First-principles data

## a free-standing (001) film of 6 cation layers cut from polar orthorhombic (Pca21) HfO2, polar axis c, 1×2 cell, with 2 × (OH⁻ added on the positive face and H⁺ added on the negative face), doped with 1 Ba for Hf and 1 O vacancy per 52 Å² cell, dopants in the outermost cation layer at the polarization's negative face
r2SCAN on r2SCAN+rVV10 geometries results
remark: not checked against measurements; sensitive to the arrangement of H
vacuum-level offset of the doped film minus that of the undoped film (positively polarized surface relative to negatively polarized surface): -0.57 eV

## a free-standing (001) film of 6 cation layers cut from polar orthorhombic (Pca21) ZrO2, polar axis c, 1×2 cell, with 2 × (OH⁻ added on the positive face and H⁺ added on the negative face), doped with 2 N for O and 1 O vacancy per 53 Å² cell, dopants in the outermost cation layer at the polarization's negative face
r2SCAN+rVV10 results
remark: not checked against measurements; sensitive to the arrangement of H
vacuum-level offset of the doped film minus that of the undoped film (positively polarized surface relative to negatively polarized surface): -1.08 eV

## substrate-free Hf0.5Zr0.5O2 film with a thickness of 6 cation layers, cut parallel to the (001) plane of the polar Pca21 crystal, polar axis c, Hf and Zr in alternate planes, 1×2 cell, with 2 × (OH⁻ added on the positive face and H⁺ added on the negative face), doped with 2 La for Hf and 1 O vacancy per 53 Å² cell, dopants in the middle layers
PBEsol on r2SCAN+rVV10 geometries results
remark: not checked against measurements; the doped film is only metastable; sensitive to the arrangement of H; its sign can depend on which middle layer the dopants took
vacuum-level offset of the doped film minus that of the undoped film (positively polarized surface relative to negatively polarized surface): -0.08 eV

## substrate-free HfO2 film with a thickness of 6 cation layers, cut parallel to the (001) plane of the polar Pca21 crystal, polar axis c, 1×2 cell, with 2 × (OH⁻ added on the positive face and H⁺ added on the negative face), doped with 1 La for Hf and 1 interstitial H per 52 Å² cell, dopants in the outermost cation layer at the polarization's positive face
PBEsol on r2SCAN+rVV10 geometries results
remark: not checked against measurements; includes a lasting rearrangement of the host; sensitive to the arrangement of H
vacuum-level offset of the doped film minus that of the undoped film (positively polarized surface relative to negatively polarized surface): -0.40 eV

## a free-standing (001) film of 6 cation layers cut from polar orthorhombic (Pca21) HfO2, polar axis c, 1×2 cell, with 2 × (OH⁻ added on the positive face and H⁺ added on the negative face), doped with 1 Al for Hf and 1 interstitial H per 52 Å² cell, dopants in the middle layers
r2SCAN+rVV10 results
remark: not checked against measurements; sensitive to the arrangement of H; its sign can depend on which middle layer the dopants took
vacuum-level offset of the doped film minus that of the undoped film (positively polarized surface relative to negatively polarized surface): 0.08 eV

## substrate-free HfO2 film with a thickness of 6 cation layers, cut parallel to the (001) plane of the polar Pca21 crystal, polar axis c, 1×2 cell, with 2 × (OH⁻ added on the positive face and H⁺ added on the negative face), doped with 1 Zr for Hf per 52 Å² cell, dopants in the middle layers
r2SCAN on r2SCAN+rVV10 geometries results
remark: not checked against measurements; sensitive to the arrangement of H; its sign can depend on which middle layer the dopants took
vacuum-level offset of the doped film minus that of the undoped film (positively polarized surface relative to negatively polarized surface): 0.01 eV

## substrate-free Hf0.5Zr0.5O2 film with a thickness of 6 cation layers, cut parallel to the (100) plane of the polar Pca21 crystal, polar axis c, Hf and Zr in alternate planes, 1×2 cell, bare, doped with 1 Ti for Hf per 51 Å² cell, dopants in the middle layers
r2SCAN on r2SCAN+rVV10 geometries results
remark: not checked against measurements; the doped film is only metastable; its sign can depend on which middle layer the dopants took
dopant-induced change in the vacuum energy difference across the slab (surface with higher E_vac before doping minus the opposite surface): -0.01 eV

## a free-standing (001) film of 6 cation layers cut from polar orthorhombic (Pca21) HfO2, polar axis c, 1×2 cell, with 2 × (OH⁻ added on the positive face and H⁺ added on the negative face), doped with 2 Lu for Hf and 1 O vacancy per 52 Å² cell, dopants in the outermost cation layer at the polarization's negative face
PBEsol on r2SCAN+rVV10 geometries results
remark: not checked against measurements; sensitive to the arrangement of H
vacuum-level offset of the doped film minus that of the undoped film (positively polarized surface relative to negatively polarized surface): 0.16 eV